{"formula": "Sr3Cu2Si3", "sg": "Cmcm", "xc": "r2SCAN", "imaginary dielectric function ε2 (interband only) at 0.5 eV": 26, "imaginary dielectric function ε2 (interband only) at 0.75 eV": 17, "imaginary dielectric function ε2 (interband only) at 1 eV": 18, "imaginary dielectric function ε2 (interband only) at 1.25 eV": 15, "imaginary dielectric function ε2 (interband only) at 1.5 eV": 14, "imaginary dielectric function ε2 (interband only) at 2 eV": 13}
{"formula": "Pd4Au2Zn3", "sg": "C2/m", "xc": "r2SCAN", "imaginary dielectric function ε2 (interband only) at 3 eV": 8.4, "imaginary dielectric function ε2 (interband only) at 5 eV": 5.3}
{"formula": "CrCo5Al4", "sg": "P4/mmm", "xc": "r2SCAN", "imaginary dielectric function ε2 (interband only) at 3 eV": 18, "imaginary dielectric function ε2 (interband only) at 5 eV": 8.9}
{"formula": "Sc6GaAs2S3", "sg": "C2/m", "xc": "r2SCAN", "imaginary dielectric function ε2 (interband only) at 0.5 eV": 27, "imaginary dielectric function ε2 (interband only) at 0.75 eV": 17, "imaginary dielectric function ε2 (interband only) at 1 eV": 16, "imaginary dielectric function ε2 (interband only) at 1.25 eV": 14, "imaginary dielectric function ε2 (interband only) at 1.5 eV": 12, "imaginary dielectric function ε2 (interband only) at 2 eV": 11}
{"formula": "Mg2Al7", "sg": "P-31m", "xc": "r2SCAN", "imaginary dielectric function ε2 (interband only) at 3 eV": 7.2, "imaginary dielectric function ε2 (interband only) at 5 eV": 1.3}
{"formula": "BeZrTe", "sg": "Cmmm", "xc": "r2SCAN+rVV10", "imaginary dielectric function ε2 (interband only) at 0.5 eV": 2.9, "imaginary dielectric function ε2 (interband only) at 0.75 eV": 6.2, "imaginary dielectric function ε2 (interband only) at 1 eV": 13, "imaginary dielectric function ε2 (interband only) at 1.25 eV": 9.9, "imaginary dielectric function ε2 (interband only) at 1.5 eV": 7.4, "imaginary dielectric function ε2 (interband only) at 2 eV": 10}
{"formula": "Ta3V3Rh2", "sg": "Pmm2", "xc": "r2SCAN", "imaginary dielectric function ε2 (interband only) at 3 eV": 17, "imaginary dielectric function ε2 (interband only) at 5 eV": 12}
{"formula": "Ti2GaGe", "sg": "P21/m", "xc": "r2SCAN", "imaginary dielectric function ε2 (interband only) at 3 eV": 13, "imaginary dielectric function ε2 (interband only) at 5 eV": 12}
{"formula": "Ca3Rh3Ge8", "sg": "C2/m", "xc": "r2SCAN", "imaginary dielectric function ε2 (interband only) at 0.5 eV": 68, "imaginary dielectric function ε2 (interband only) at 0.75 eV": 52, "imaginary dielectric function ε2 (interband only) at 1 eV": 41, "imaginary dielectric function ε2 (interband only) at 1.25 eV": 31, "imaginary dielectric function ε2 (interband only) at 1.5 eV": 28, "imaginary dielectric function ε2 (interband only) at 2 eV": 22}
{"formula": "LaIrPd", "sg": "Imma", "xc": "r2SCAN", "imaginary dielectric function ε2 (interband only) at 0.5 eV": 57, "imaginary dielectric function ε2 (interband only) at 0.75 eV": 34, "imaginary dielectric function ε2 (interband only) at 1 eV": 33, "imaginary dielectric function ε2 (interband only) at 1.25 eV": 38, "imaginary dielectric function ε2 (interband only) at 1.5 eV": 42, "imaginary dielectric function ε2 (interband only) at 2 eV": 23}
{"formula": "Ag2Au9Ge", "sg": "P4/mmm", "xc": "r2SCAN", "imaginary dielectric function ε2 (interband only) at 3 eV": 8.7, "imaginary dielectric function ε2 (interband only) at 5 eV": 5.0}
{"formula": "PrAlSi2", "sg": "P-3m1", "xc": "r2SCAN", "imaginary dielectric function ε2 (interband only) at 0.5 eV": 53, "imaginary dielectric function ε2 (interband only) at 0.75 eV": 20, "imaginary dielectric function ε2 (interband only) at 1 eV": 15, "imaginary dielectric function ε2 (interband only) at 1.25 eV": 18, "imaginary dielectric function ε2 (interband only) at 1.5 eV": 17, "imaginary dielectric function ε2 (interband only) at 2 eV": 23}
{"formula": "Ti4GaSiN2", "sg": "P-6m2", "xc": "r2SCAN", "imaginary dielectric function ε2 (interband only) at 0.5 eV": 60, "imaginary dielectric function ε2 (interband only) at 0.75 eV": 48, "imaginary dielectric function ε2 (interband only) at 1 eV": 36, "imaginary dielectric function ε2 (interband only) at 1.25 eV": 27, "imaginary dielectric function ε2 (interband only) at 1.5 eV": 23, "imaginary dielectric function ε2 (interband only) at 2 eV": 19}
{"formula": "ScIr6Al5", "sg": "Immm", "xc": "r2SCAN", "imaginary dielectric function ε2 (interband only) at 0.5 eV": 38, "imaginary dielectric function ε2 (interband only) at 0.75 eV": 42, "imaginary dielectric function ε2 (interband only) at 1 eV": 29, "imaginary dielectric function ε2 (interband only) at 1.25 eV": 23, "imaginary dielectric function ε2 (interband only) at 1.5 eV": 18, "imaginary dielectric function ε2 (interband only) at 2 eV": 15}
{"formula": "Sc2SbP", "sg": "R-3m", "xc": "r2SCAN", "imaginary dielectric function ε2 (interband only) at 0.5 eV": 10, "imaginary dielectric function ε2 (interband only) at 0.75 eV": 12, "imaginary dielectric function ε2 (interband only) at 1 eV": 12, "imaginary dielectric function ε2 (interband only) at 1.25 eV": 14, "imaginary dielectric function ε2 (interband only) at 1.5 eV": 14, "imaginary dielectric function ε2 (interband only) at 2 eV": 11}
{"formula": "BaPt2GeSb", "sg": "P2_1/m", "xc": "r2SCAN", "imaginary dielectric function ε2 (interband only) at 0.5 eV": 49, "imaginary dielectric function ε2 (interband only) at 0.75 eV": 39, "imaginary dielectric function ε2 (interband only) at 1 eV": 32, "imaginary dielectric function ε2 (interband only) at 1.25 eV": 21, "imaginary dielectric function ε2 (interband only) at 1.5 eV": 20, "imaginary dielectric function ε2 (interband only) at 2 eV": 11}